CsPmMo2O8 in P-3m1 by r²SCAN → hole mass (in the ab plane) 5.2 m_e, hole mass (along c) 5.3 m_e
RbSmCdSe3 in Cmcm, #63 by r2SCAN+rVV10 → hole mass (along a) 0.49 m_e, hole mass (along b) 1.5 m_e, hole mass (along c) 2.7 m_e
Mg2CrV3S8 in R-3m, #166 by r²SCAN → hole mass (in the ab plane) 3.8 m_e, hole mass (along c) 2.2 m_e
C10H8F6N8O in Cc, #9 by r2SCAN+rVV10 → hole mass (at 19° from the normal to the bc plane) 16 m_e, hole mass (at 19° from c) 31 m_e
Rb2ZnCl2F2 in I4/mmm by r²SCAN → hole mass (in the ab plane) 2.9 m_e, hole mass (along c) 39 m_e
NbVO4 in P21/c by r2SCAN+U → hole mass (normal to the ab plane) 11 m_e, hole mass (along b) 14 m_e, hole mass (along a) 16 m_e
Cs2Mn(AsO4)(CO3) in P21/m, #11 by r2SCAN+U → hole mass (along b) 3.8 m_e
LaTcO4Br in C2/m, #12 by r²SCAN → hole mass (along a) 41 m_e
NaTlIn2Br8 in R32, #155 by r2SCAN+rVV10 → hole mass (in the ab plane) 2.4 m_e, hole mass (along c) 2.7 m_e
Ca2Cd2As3 in C2/m, #12 by r²SCAN → hole mass (along b) 0.15 m_e, hole mass (at 11° from c) 0.70 m_e, hole mass (at 11° from the normal to the bc plane) 2.9 m_e
Cu2VO5 in Pnnm, #58 by r²SCAN → hole mass (along c) 4.1 m_e, hole mass (along a) 7.9 m_e, hole mass (along b) 11 m_e
C6H6IKO4S in P21/c, #14 by r2SCAN+rVV10 → hole mass (along c) 1.4 m_e
K2BaPuO4 in P2/m, #10 by r²SCAN → hole mass (at 13° from [10−1]) 9.6 m_e, hole mass (along b) 41 m_e, hole mass (at 13° from [101]) 45 m_e
Li4PdIrO6 in C2, #5 by r²SCAN → hole mass (along b) 2.9 m_e, hole mass (at 16° from the normal to the bc plane) 3.3 m_e, hole mass (at 16° from c) 8.8 m_e
CsSmSiS4 in P212121, #19 by r2SCAN+rVV10 → hole mass (along b) 0.83 m_e, hole mass (along a) 3.6 m_e
Tl5SbO5 in Cmc21, #36 by r²SCAN → hole mass (along a) 1.7 m_e, hole mass (along c) 2.8 m_e, hole mass (along b) 3.4 m_e